Calculated properties

According to r2SCAN-D4//ωB97X-D3(BJ), the gas-phase electron-impact dissociative ionization e + AuF3 → AuF2⁺ + F + 2e (remark: not checked against measurements) has a thermochemical threshold at 0 K of 13.73 eV. At the B2GP-PLYP-D3(BJ)//ωB97X-D3(BJ) level, the gas-phase ion-pair formation e⁻ + Mo(NtBu)(NMe2) → Mo(NMe2)⁻ + NtBu⁺ (rearranged) + e⁻ (remark: not checked against measurements; spin-contaminated) shows a thermochemical threshold at 0 K of 10.57 eV.